First-principles data

compound  symmetry  method  remark  magnetic moment [μB per atom]
Cs2TiF6  P-3m1  HSE06  -  0.00
Co2KCs4F12  P4/mmm, No. 123  r2SCAN+U  the magnetic order is undecided  0.26
Bi2Hg2PdMg  F222, No. 22  PBE  -  0.00
Be4CoSc  Cmmm, No. 65  r2SCAN  -  0.14
Pb3BeO4  P-3  HSE06  -  0.00
NaB2F7  C2, No. 5  r2SCAN  -  0.00
Be4NaO2NF2  R-3m, No. 166  r2SCAN+rVV10  -  0.00
CoNbTe2  Cmce  r2SCAN  -  0.00
IrSbP  P21, No. 4  r2SCAN+rVV10  -  0.00
FeMnWB2  Cmmm, No. 65  r2SCAN  -  0.00
cubic Laves phase Ir2Np  -  r2SCAN  -  1.19
PtNaCsSb2  Cmcm, No. 63  r2SCAN+rVV10  -  0.00
NpOS  P4/nmm, No. 129  r2SCAN  -  1.00
LiBiO2  Iba2  r2SCAN+rVV10  -  0.00
Cu8Li3Se8  P4/mmm, No. 123  r2SCAN+rVV10  -  0.00
TlTaO3  Fd-3m  HSE06  -  0.00